formula & space group & case & theory & remark & electron affinity [eV] \\
\hline
As5 Ga6 P1(100) surface & C2, monoclinic & 17.9-Å-thick slab & GGA-PBEsol & - & 4.14 \\
RbNaHg2Br6 & R-3 & (11-20) surface, 10.7 Å film & HSE & - & 3.67 \\
Cl6 Cs1 V1(110) surface & F4̄3m, cubic & 17.7-Å-thick slab & HISS & - & 6.04 \\
CsTlCu2Cl4 & I222 & (010) surface, 4.0 Å film & vdW-DF2 & - & 2.99 \\
As2 Ba1 Ca1 Zn1(110) surface & Cmc2₁, orthorhombic & 12.5-Å-thick slab & GGA-PBEsol & - & 2.01 \\
Cu2 Hf1 S3(010) surface & P2₁/m, monoclinic & 7.3-Å-thick slab & r²SCAN & - & 3.84 \\
Pt1 S1 Se1 & Cm, monoclinic & two-dimensional structure, 2 layers thick & HISS+SOC & doubtful: this k-mesh is coarse for a metal & 4.21 \\
Ba3 Cu2 O5(010) surface & Immm, orthorhombic & 6.1-Å-thick slab & r²SCAN & - & 2.80 \\